slab model of the monoclinic ZrO2 (010) surface (P21/c, free-standing, 6 cation layers), surface excess of 2 O per 27 Å² on each side, as peroxo species
functional: r2SCAN+rVV10
remark: not checked against measurements
⟨d_bond⟩ in cation layer 1 from the surface (both faces averaged): 2.185 Å
⟨d_bond⟩ in cation layer 2 from the surface (both faces averaged): 2.153 Å
⟨d_bond⟩ in cation layer 3 from the surface (both faces averaged): 2.138 Å

t-Hf0.5Zr0.5O2 (112) slab in vacuum (P42/nmc, 8 cation layers), 3.6 x 3.6 x 5.2 Å reference cell for hkl, interleaved Hf and Zr planes, uncovered surfaces
functional: r2SCAN+rVV10
remark: not checked against measurements; the film left that phase as it relaxed, and what it became depends on the search
⟨d_bond⟩ in cation layer 1 from the surface (both faces averaged): 2.068 Å
⟨d_bond⟩ in cation layer 2 from the surface (both faces averaged): 2.130 Å
⟨d_bond⟩ in cation layer 3 from the surface (both faces averaged): 2.133 Å
⟨d_bond⟩ in cation layer 4 from the surface (both faces averaged): 2.138 Å

vacuum-separated HfO2 (010) slab containing 3 cation planes and constructed from the non-centrosymmetric orthorhombic structure (space group Pca2_1), polar along c, both faces bare
functional: r2SCAN+rVV10
remark: not checked against measurements; it may have no barrier to the lower form; only metastable
mean cation–anion bond length in cation layer 1 (numbered from the higher-vacuum-level side): 2.050 Å
mean cation–anion bond length in cation layer 2 (numbered from the higher-vacuum-level side): 2.129 Å
mean cation–anion bond length in cation layer 3 (numbered from the higher-vacuum-level side): 2.073 Å